Computed values

MnF<sub>2</sub>·2H<sub>2</sub>O (space group C2/m) by r²SCAN+U+rVV10 → m<sub>h</sub>* along b 9.7 m0, hole effective mass along the c axis 12 m0
potassium lutetium beryllium selenide KLuBeSe<sub>3</sub> (space group Cmcm) by r²SCAN+rVV10 → mean atomic volume 24.8 Å3/atom
NaBiGeO<sub>4</sub> (space group Pnma) by r²SCAN → Bi quadrupolar coupling constant C<sub>Q</sub> (absolute value) 144 MHz, maximum bismuth nuclear quadrupole resonance (NQR) frequency 23.3 MHz, EFG V<sub>zz</sub> (Ge) 6.99 ×10²¹ V/m², EFG asymmetry parameter η at the Ge site 0.87, Ge quadrupolar coupling constant C<sub>Q</sub> (absolute value) 33.1 MHz, maximum germanium nuclear quadrupole resonance (NQR) frequency 5.17 MHz
barium nickel tungsten oxide Ba<sub>2</sub>NiWO<sub>6</sub> (space group Fm-3m) by r²SCAN+U → net magnetization 0.00 μB/atom
Mg5Rh2Pd (space group Pbam) by r²SCAN → real part of the dielectric function at 633 nm -0.94, ε<sub>2</sub> at 633 nm 16
BaGdCuSeS<sub>2</sub> (space group Cmcm) by r²SCAN+rVV10 → maximum spin moment within an atomic sphere 6.96 μB, energy of the lowest competing magnetic order relative to the lowest altermagnetic order -0.5 meV per magnetic atom
Ir2S3 (space group R-3c) by r²SCAN → E<sub>f</sub> -0.51 eV/atom [observed: Ir2S3 (Pbcn): formation enthalpy = -0.506 eV/atom (298 K)]
calcium nickel oxide CaNi<sub>2</sub>O<sub>4</sub> (space group Pbcm) by r²SCAN+U → average electron effective mass 0.98 m0
LaHBrCl (space group R3m) by r²SCAN+rVV10 → mean Bader atomic volume of lanthanum 19.9 Å³, mean Bader atomic volume of hydrogen 8.4 Å³, mean Bader atomic volume of bromine 36.0 Å³, mean Bader atomic volume of chlorine 31.0 Å³
PdRuBr6 (space group C2/m) by r²SCAN+rVV10 shifted to the HSE06 gap → long-wavelength refractive index 2.72, ε<sub>∞</sub> 7.39, refractive index at 589 nm 3.14, Δn(λ → ∞) 0.450, birefringence (λ = 589 nm) 0.594, photon energy hν at the 1 per micron onset of direct absorption 1.54 eV
radium strontium magnesium phosphide RaSrMgP<sub>2</sub> (space group Cmc2<sub>1</sub>) by r²SCAN+rVV10 → EFG V<sub>zz</sub> (Ra) 24.0 ×10²¹ V/m², EFG asymmetry parameter η at the Ra site 0.86, EFG V<sub>zz</sub> (Sr) 5.00 ×10²¹ V/m², EFG asymmetry parameter η at the Sr site 0.04, Sr quadrupolar coupling constant C<sub>Q</sub> (absolute value) 36.9 MHz, maximum strontium nuclear quadrupole resonance (NQR) frequency 6.15 MHz
C17H15BrO4 (space group Pc) by r²SCAN+rVV10 → n(Br 4p) per atom summed over filled states 5.0, centroid of the occupied Br 4p PDOS (E<sub>VBM</sub> = 0) -2.54 eV